DFT results

With r2SCAN+rVV10, we obtain for Th3As4 [I-43d, cubic] (temperature: 300 K) a lattice thermal conductivity of 3.8 W/(m K), a κL (isotopically pure) of 3.8 W/(m K), a lattice thermal conductivity at a grain size of 100 nm of 2.6 W/(m K), a lattice thermal diffusivity of 2.4 mm²/s, an isochoric heat capacity per unit volume of 1.60 MJ/(m³ K) and a heat-capacity-weighted mean anharmonic linewidth relative to frequency (%) of 0.62. Experiment gives Th3As4 (I-43d) a thermal conductivity of 5.44 W/(m K). Calculations on Mg2FeTeO6 [P1, triclinic] (temperature: 300 K) with r2SCAN+U yield a lattice thermal conductivity of 7.8 W/(m K), a κL (isotopically pure) of 7.9 W/(m K), a lattice thermal conductivity at a grain size of 100 nm of 5.1 W/(m K), a lattice thermal diffusivity of 2.8 mm²/s, an isochoric heat capacity per unit volume of 2.84 MJ/(m³ K) and a heat-capacity-weighted mean anharmonic linewidth relative to frequency (%) of 1.5. Calculations on BaSiS3 [C2/c, monoclinic] (temperature: 300 K) with r2SCAN+rVV10 yield a phonon thermal conductivity along the a axis of 0.91 W/(m K), a lattice thermal conductivity along [010] of 1.1 W/(m K) and a κph ∥ c of 1.4 W/(m K). With r²SCAN, we obtain for Sr6CaZr(BO3)6 [R-3, rhombohedral] (temperature: 300 K) a lattice thermal conductivity of 1.3 W/(m K), a κL (isotopically pure) of 1.3 W/(m K), a lattice thermal conductivity at a grain size of 100 nm of 1.2 W/(m K), a lattice thermal diffusivity of 0.59 mm²/s, an isochoric heat capacity per unit volume of 2.23 MJ/(m³ K) and a heat-capacity-weighted mean anharmonic linewidth relative to frequency (%) of 4.1. Calculations on CoNb2S6 [P-1] (at 300 K) with r2SCAN+rVV10 yield a phonon thermal conductivity along the a axis of 3.0 W/(m K), a lattice thermal conductivity along [010] of 18 W/(m K) and a κph ∥ c of 7.8 W/(m K). With r²SCAN, we obtain for Gd3BiO7 [P-1, triclinic] (temperature: 300 K) a phonon thermal conductivity along the a axis of 3.2 W/(m K), a lattice thermal conductivity along [010] of 3.1 W/(m K) and a κph ∥ c of 3.5 W/(m K). Calculations on HgCd2Te3 [Cmc2_1, orthorhombic] (temperature: 300 K) with r2SCAN+rVV10 yield a lattice thermal conductivity of 0.82 W/(m K), a κL (isotopically pure) of 0.82 W/(m K), a lattice thermal conductivity at a grain size of 100 nm of 0.59 W/(m K), a lattice thermal diffusivity of 0.70 mm²/s, an isochoric heat capacity per unit volume of 1.17 MJ/(m³ K) and a heat-capacity-weighted mean anharmonic linewidth relative to frequency (%) of 5.5. Calculations on antifluorite dipotassium oxide (temperature: 300 K) with r²SCAN yield a lattice thermal conductivity of 3.9 W/(m K), a κL (isotopically pure) of 3.9 W/(m K), a lattice thermal conductivity at a grain size of 100 nm of 3.3 W/(m K), a lattice thermal diffusivity of 2.1 mm²/s, an isochoric heat capacity per unit volume of 1.82 MJ/(m³ K) and a heat-capacity-weighted mean anharmonic linewidth relative to frequency (%) of 7.4. Calculations on Sr2Ni(BO3)2 [C2/m] (at 600 K) with r2SCAN+U yield a phonon thermal conductivity along the a axis of 2.2 W/(m K), a lattice thermal conductivity along [010] of 2.3 W/(m K) and a κph ∥ c of 1.9 W/(m K). With r²SCAN, we obtain for MgIn2(BO3)2 [P-1] (at 600 K) a lattice thermal conductivity of 2.1 W/(m K), a κL (isotopically pure) of 2.1 W/(m K), a lattice thermal conductivity at a grain size of 100 nm of 1.9 W/(m K), a lattice thermal diffusivity of 0.70 mm²/s, an isochoric heat capacity per unit volume of 3.01 MJ/(m³ K) and a heat-capacity-weighted mean anharmonic linewidth relative to frequency (%) of 5.5. With r²SCAN, we obtain for indium(III) arsenate (InAsO4) [Pnma, orthorhombic] (temperature: 600 K) a phonon thermal conductivity along the a axis of 2.5 W/(m K), a lattice thermal conductivity along [010] of 2.6 W/(m K) and a κph ∥ c of 2.3 W/(m K). With r2SCAN+rVV10, we obtain for Ca3SbP [Pnma] (at 600 K) a phonon thermal conductivity along the a axis of 0.76 W/(m K), a lattice thermal conductivity along [010] of 0.87 W/(m K) and a κph ∥ c of 0.74 W/(m K). Calculations on Na2ZnBr4 [Pnma, orthorhombic] (temperature: 300 K) with r2SCAN+rVV10 yield a phonon thermal conductivity along the a axis of 0.54 W/(m K), a lattice thermal conductivity along [010] of 0.70 W/(m K) and a κph ∥ c of 0.98 W/(m K). Calculations on CaAl2O4 [P63] (at 600 K) with r²SCAN yield a phonon thermal conductivity along the a axis of 1.9 W/(m K), a lattice thermal conductivity along [010] of 1.9 W/(m K) and a κph ∥ c of 1.9 W/(m K). With r2SCAN+rVV10, we obtain for NaCdSb [Pnma, orthorhombic] (temperature: 300 K) a phonon thermal conductivity along the a axis of 0.73 W/(m K), a lattice thermal conductivity along [010] of 1.1 W/(m K) and a κph ∥ c of 1.3 W/(m K). With r²SCAN, we obtain for tantalum oxynitride (TaON) [I4_1md, tetragonal] (temperature: 300 K) a lattice thermal conductivity of 13 W/(m K), a κL (isotopically pure) of 13 W/(m K), a lattice thermal conductivity at a grain size of 100 nm of 7.3 W/(m K), a lattice thermal diffusivity of 5.5 mm²/s, an isochoric heat capacity per unit volume of 2.33 MJ/(m³ K) and a heat-capacity-weighted mean anharmonic linewidth relative to frequency (%) of 2.3. Calculations on La3CoGaS7 [P63] (at 300 K) with r²SCAN yield a lattice thermal conductivity of 1.4 W/(m K), a κL (isotopically pure) of 1.4 W/(m K), a lattice thermal conductivity at a grain size of 100 nm of 1.0 W/(m K), a lattice thermal diffusivity of 0.83 mm²/s, an isochoric heat capacity per unit volume of 1.68 MJ/(m³ K) and a heat-capacity-weighted mean anharmonic linewidth relative to frequency (%) of 3.7. With r2SCAN+rVV10, we obtain for BaAl2S4 [Cccm] (at 300 K) a phonon thermal conductivity along the a axis of 9.2 W/(m K), a lattice thermal conductivity along [010] of 2.9 W/(m K) and a κph ∥ c of 2.7 W/(m K). Calculations on Hf2N2S [P63/mmc] (at 600 K) with r²SCAN yield a lattice thermal conductivity of 8.7 W/(m K), a κL (isotopically pure) of 8.7 W/(m K), a lattice thermal conductivity at a grain size of 100 nm of 6.2 W/(m K), a lattice thermal diffusivity of 3.2 mm²/s, an isochoric heat capacity per unit volume of 2.71 MJ/(m³ K) and a heat-capacity-weighted mean anharmonic linewidth relative to frequency (%) of 1.7. Calculations on MgCdSe2 [P3m1, trigonal] (temperature: 300 K) with r2SCAN+rVV10 yield a lattice thermal conductivity of 7.6 W/(m K), a κL (isotopically pure) of 7.8 W/(m K), a lattice thermal conductivity at a grain size of 100 nm of 4.1 W/(m K), a lattice thermal diffusivity of 5.3 mm²/s, an isochoric heat capacity per unit volume of 1.43 MJ/(m³ K) and a heat-capacity-weighted mean anharmonic linewidth relative to frequency (%) of 1.4. With r²SCAN, we obtain for Ba5Ta4O15 [P-3m1] (at 600 K) a phonon thermal conductivity along the a axis of 2.3 W/(m K), a lattice thermal conductivity along [010] of 2.3 W/(m K) and a κph ∥ c of 1.5 W/(m K). Calculations on Fe3(BO3)2 [Pnnm, orthorhombic] (temperature: 300 K) with r2SCAN+U yield a phonon thermal conductivity along the a axis of 5.2 W/(m K), a lattice thermal conductivity along [010] of 4.5 W/(m K) and a κph ∥ c of 4.2 W/(m K). With r2SCAN+U, we obtain for BiCoO(PO4) [P21/c] (at 300 K) a lattice thermal conductivity of 2.3 W/(m K), a κL (isotopically pure) of 2.3 W/(m K), a lattice thermal conductivity at a grain size of 100 nm of 1.7 W/(m K), a lattice thermal diffusivity of 0.99 mm²/s, an isochoric heat capacity per unit volume of 2.32 MJ/(m³ K) and a heat-capacity-weighted mean anharmonic linewidth relative to frequency (%) of 2.9. Calculations on ZnGaON [Pmc2_1, orthorhombic] (temperature: 300 K) with r²SCAN yield a lattice thermal conductivity of 38 W/(m K), a κL (isotopically pure) of 40 W/(m K), a lattice thermal conductivity at a grain size of 100 nm of 15 W/(m K), a lattice thermal diffusivity of 14 mm²/s, an isochoric heat capacity per unit volume of 2.69 MJ/(m³ K) and a heat-capacity-weighted mean anharmonic linewidth relative to frequency (%) of 0.94.